Calculated properties

- tetragonal P4mm PbTiO3(001) ferroelectric capacitor with Ir(001) electrodes under short-circuit boundary conditions, 16 cation planes thick, ending in TiO2 below and PbO above, fcc Ir strained to fit the film, abrupt single-domain model, polarized toward the top interface, at the interface that the polarization points away from: r2SCAN+rVV10 (remark: not checked against measurements) areal density of contacts between oxygen in the film and iridium in the electrode 13.3 per nm², minimum d(O–Ir) across the interface (film O, electrode Ir) 2.03 Å, average O(film)–Ir(electrode) contact distance 2.03 Å, areal density of contacts between titanium in the film and iridium in the electrode 26.6 per nm², minimum d(Ti–Ir) across the interface (film Ti, electrode Ir) 3.04 Å, average Ti(film)–Ir(electrode) contact distance 3.04 Å